Computed values

According to r2SCAN ΔSCF on r2SCAN+rVV10 geometries, a Si atom (in C2H7OSi; bonded to O and 2 C, and to O of the surface) of the adsorbed product of the step O-SiMe2(NMe2)* + H2O → O-SiMe2(OH)* + HNMe2 (earlier: SiMe2(NMe2)2 binds at O-H and loses NMe2 as HNMe2) on SiO2 (amorphous, 4.1 surface OH per nm²) (areal coverage of 0.69 per square nanometer) (remark: not checked against measurements; one small patch, and a learned potential made the glass; the surface is metastable, as it has a lower form; the product may have lower forms) has a core-level Si 2p3/2 binding-energy shift (relative to Si bonded to 2 N and 2 C in gaseous SiMe2(NMe2)2) of 1.48 eV, an initial-state part of the Si 2p3/2 shift (relative to Si bonded to 2 N and 2 C in gaseous SiMe2(NMe2)2) of 1.68 eV and a final-state (screening) part of the Si 2p3/2 shift (relative to Si bonded to 2 N and 2 C in gaseous SiMe2(NMe2)2) of -0.20 eV.